{"formula": "CdO3Se", "sg": "Pnma, No. 62", "xc": "r2SCAN", "high-frequency dielectric constant ε∞ (r2SCAN)": 3.92}
{"formula": "SrSn3S4 (strontium tin sulfide)", "sg": "Pm, No. 6", "xc": "r2SCAN", "high-frequency dielectric constant ε∞ (r2SCAN)": 10.96}
{"formula": "AgCuSiTe4Zn", "sg": "I-4, No. 82", "xc": "r2SCAN", "high-frequency dielectric constant ε∞ (r2SCAN)": 10.02}
{"formula": "chalcopyrite As2SnZn", "lab value": "electronic permittivity = 13 (in the basal plane)", "xc": "r2SCAN", "high-frequency dielectric constant ε∞ (r2SCAN)": 13.69}
{"formula": "BiZrO4 (bismuth zirconium oxide)", "sg": "P2/c, No. 13", "xc": "r2SCAN", "high-frequency dielectric constant ε∞ (r2SCAN)": 6.88}
{"formula": "Al9Si2O16(BO3)", "sg": "Cm", "xc": "r2SCAN", "high-frequency dielectric constant ε∞ (r2SCAN)": 2.68}
{"formula": "CdMgSSe", "sg": "P3m1, No. 156", "xc": "r2SCAN", "high-frequency dielectric constant ε∞ (r2SCAN)": 4.89}
{"formula": "S2Sb", "sg": "P2_1, No. 4", "xc": "r2SCAN", "high-frequency dielectric constant ε∞ (r2SCAN)": 10.02}
{"formula": "BaSmCuS3 (barium samarium copper sulfide)", "sg": "Cmcm, No. 63", "xc": "r2SCAN", "high-frequency dielectric constant ε∞ (r2SCAN)": 6.10}
{"formula": "K2CuP", "sg": "Cmcm", "xc": "r2SCAN", "high-frequency dielectric constant ε∞ (r2SCAN)": 5.71}
{"formula": "Ga5As3Se3", "sg": "Cm", "xc": "r2SCAN", "high-frequency dielectric constant ε∞ (r2SCAN)": 9.17}
{"formula": "RaSc2F8 (radium scandium fluoride)", "sg": "C2/m, No. 12", "xc": "r2SCAN", "high-frequency dielectric constant ε∞ (r2SCAN)": 2.71}